Q: What does r2SCAN give for C2 Mg1 Sc4 Sn1 (No. 187)?
A: The formation energy from the elements is -0.61 eV atom⁻¹.

Q: What does r2SCAN give for Cu1 Nb1 P2 (No. 62)?
A: The formation energy from the elements is -0.54 eV atom⁻¹.

Q: What does r2SCAN give for Cu5 Mn1 Pd2 (No. 55)?
A: The formation energy from the elements is -0.17 eV atom⁻¹.

Q: What does r2SCAN give for Au1 In2 Zr3 (No. 123)?
A: The formation energy from the elements is -0.48 eV atom⁻¹.

Task: estimate the r2SCAN result for Co1 Fe2 Ti3 (No. 123).
Answer: formation energy from the elements -0.28 eV atom⁻¹

Task: estimate the r2SCAN result for Bi2 Ga1 O6 Sc1 (No. 14).
Answer: formation energy from the elements -2.08 eV atom⁻¹

Task: estimate the r2SCAN result for Au3 Ca2 Ga4 Mg1 (No. 115).
Answer: formation energy from the elements -0.57 eV atom⁻¹

Task: estimate the r2SCAN result for Li5 O5 Th1 (No. 12).
Answer: formation energy from the elements -2.31 eV atom⁻¹

Q: What does r2SCAN give for Mn2 Nd1 (No. 40)?
A: The formation energy from the elements is 0.00 eV atom⁻¹.

Task: estimate the r2SCAN result for Al1 Ga1 Mo6 (No. 200).
Answer: formation energy from the elements -0.22 eV atom⁻¹

Q: What does r2SCAN give for Ca2 Pd3 Si1 (No. 166)?
A: The formation energy from the elements is -0.82 eV atom⁻¹.

Q: What does r2SCAN give for Al1 Ga1 Sc1 (No. 187)?
A: The formation energy from the elements is -0.58 eV atom⁻¹.